Simulation summary

cobalt(II) selenide in #129
functional: DFT (PBEsol)
density: 6.71 g/cm^3
N(EF): 1.18 per eV per atom
observed: CoSe (phase not stated): density 7.65 g/cm³ (hexagonal)

GdPtSn in #189
functional: r2SCAN meta-GGA
magnetization M: 2.40 μB/atom